Computed values

Calculations on TaNb₂CN₂ in C2/m, No. 12 (at 8 GPa) with DFT (PBE) yield a unit-cell parameter a of 16.26 angstrom, a lattice parameter b of 3.109 angstrom, a lattice parameter c of 5.375 angstrom, a D_calc of 10.53 g/cm^3 and an avg. NN distance r_NN of 2.190 angstrom.

Calculations on Mg₂HgIn₂Pb in Pm, No. 6 (-3% biaxial strain in the (010) plane) with DFT (PBEsol) yield a unit-cell parameter a of 6.379 angstrom, a lattice parameter b of 4.646 angstrom, a lattice parameter c of 9.511 angstrom, a D_calc of 8.087 g/cm^3, an avg. NN distance r_NN of 3.048 angstrom and a minimum first-shell distance around In of 3.067 angstrom.

Calculations on Nb3WO8 in Immm (-1% uniaxial strain along [010]) with DFT (PBEsol) yield a unit-cell parameter a of 5.689 angstrom, a lattice parameter b of 6.897 angstrom, a lattice parameter c of 6.984 angstrom, a D_calc of 7.156 g/cm^3, an avg. NN distance r_NN of 1.992 angstrom and a minimum first-shell distance around Nb of 1.980 angstrom.

With DFT (PBEsol), we obtain for MoFeNi2 in Pmmm a unit-cell parameter a of 2.543 angstrom, a lattice parameter b of 3.672 angstrom, a lattice parameter c of 5.013 angstrom, a D_calc of 9.550 g/cm^3, an avg. NN distance r_NN of 2.465 angstrom and a minimum first-shell distance around Fe of 2.506 angstrom.

Calculations on Hf₂ZrCN₂ in C2, No. 5 (-1.2% biaxial strain in the (001) plane) with DFT (PBE) yield a unit-cell parameter a of 5.553 angstrom, a lattice parameter b of 9.640 angstrom, a lattice parameter c of 5.656 angstrom, a D_calc of 11.32 g/cm^3, an avg. NN distance r_NN of 2.264 angstrom and a minimum first-shell distance around Hf of 2.254 angstrom.

With DFT (PBE), we obtain for VTaC₂ in P6̄m2, No. 187 a unit-cell parameter a of 3.612 angstrom, a lattice parameter c of 4.272 angstrom, a D_calc of 8.806 g/cm^3 and an avg. NN distance r_NN of 2.085 angstrom.

Calculations on Ba₂LaCu₂TlO₇ in Pmm2, No. 25 with r2SCAN meta-GGA yield a unit-cell parameter a of 3.905 angstrom, a lattice parameter b of 12.64 angstrom, a lattice parameter c of 3.934 angstrom, a D_calc of 7.327 g/cm^3, an avg. NN distance r_NN of 2.172 angstrom and a minimum first-shell distance around Ba of 2.620 angstrom.

Calculations on Sn₂Si₃C₄Ge in P3m1, No. 156 with rev-vdW-DF2 yield a unit-cell parameter a of 3.168 angstrom, a lattice parameter c of 16.80 angstrom, a D_calc of 5.029 g/cm^3 and an avg. NN distance r_NN of 2.042 angstrom.

With PBE+U, we obtain for GdAuAl in Pnma a unit-cell parameter a of 7.318 angstrom, a lattice parameter b of 4.516 angstrom and a lattice parameter c of 7.816 angstrom.

Calculations on Cd2SnZnO4 in Pm (+1.2% biaxial strain in the (001) plane) with r²SCAN+D3(BJ) yield a unit-cell parameter a of 5.881 angstrom, a lattice parameter b of 3.461 angstrom, a lattice parameter c of 5.810 angstrom, a D_calc of 6.648 g/cm^3, an avg. NN distance r_NN of 2.054 angstrom and a minimum first-shell distance around Zn of 1.928 angstrom.

With DFT (PBE), we obtain for LiCuH2 in P4/mmm a unit-cell parameter a of 2.706 angstrom, a lattice parameter c of 3.987 angstrom, a D_calc of 4.124 g/cm^3, an avg. NN distance r_NN of 1.913 angstrom and a min. NN distance for Cu of 1.913 angstrom.

Calculations on Al6N5P in Cm (-3% biaxial strain in the (001) plane) with DFT (PBE) yield a unit-cell parameter a of 11.62 angstrom, a lattice parameter b of 3.143 angstrom, a lattice parameter c of 7.836 angstrom, a D_calc of 3.144 g/cm^3, an avg. NN distance r_NN of 1.923 angstrom and a minimum first-shell distance around P of 2.172 angstrom.